First-principles data

Within r2SCAN+rVV10, Cl7CsGe2Rb2 (space group C2/m, monoclinic) is found to have a Rb NQCC (absolute value) of 6.00 MHz, a Rb NQR frequency ν_NQR (highest line) of 3.00 MHz, a principal EFG component V_zz at the Ge site of -4.09 ×10²¹ V/m², a (V_xx − V_yy)/V_zz at the Ge site of 0.56, a Ge NQCC (absolute value) of 19.4 MHz and a Ge NQR frequency ν_NQR (highest line) of 3.15 MHz.